## Sr3In4Ge2 [C2/m]
PET-OMat-S (machine-learned potential) results
average volume per atom: 29.4 Å^3/atom